First-principles data

| Compound | Symmetry | Case | Theory | Remark | Formation energy [eV] |
|---|---|---|---|---|---|
| La-Y-Ga compound La3YGa4 | P4/mmm | neutral Ga_La (8-fold site), 32-atom host supercell, chemical potentials taken from the elemental phases | HSE | doubtful: it includes the strain energy of another functional's geometry | 1.38 |
| Fe-Rh compound Fe7Rh | Im-3m | neutral Vac_Fe (next to 6 Fe and 2 Rh), 32-atom host supercell, Rh-rich regime | GGA-PBEsol | - | 2.24 |
| NbPd14Au | P4/mmm | neutral Au-on-Pd antisite (site 2 of 5), 32-atom cell, from the pure elements | r²SCAN | - | -0.27 |
| lithium barium niobium oxide (LiBa5Nb4O15) | R-3m | neutral Vac_O (site 1 of 3), 25-atom host supercell, chemical potentials taken from the elemental phases | GGA-PBEsol | - | 6.43 |
| hexagonal Nb5Ge3 | - | neutral Ge_i, 32-atom host supercell, Ge-rich regime | MACE-MPA-0 (machine-learned potential) | - | -0.51 |
| SiSn | Fmmm | neutral Sn-on-Si antisite, 48-atom cell, Si-rich | optB86b-vdW | doubtful: it includes the strain energy of another functional's geometry | -0.60 |
| W2Se3Te | P3m1 | neutral W vacancy (site 3 of 4), 36-atom cell, from the pure elements | r2SCAN+rVV10 | - | 3.50 |
| BaMnP2O7 | P-1 | neutral P vacancy (site 1 of 2), 44-atom cell, from the pure elements | GGA-PBEsol | - | 6.77 |